Computed values

Zr2TaRuO8 (Imm2) by PBEsol (remark: doubtful: the cell and its end members may not have kept one structure) -> energy of mixing from ZrRuO4 and ZrTaO4 in the I41md structure -91.38 meV/atom